crystal, space group, theory, remark, Sn4Se3S5–Hf4Se3S5 mixing energy (Cm endmembers as reference) [meV per atom]
monoclinic Hf2Sn2Se3S5, Cm, PBE, doubtful: it includes the strain energy of another functional's geometry, 40.17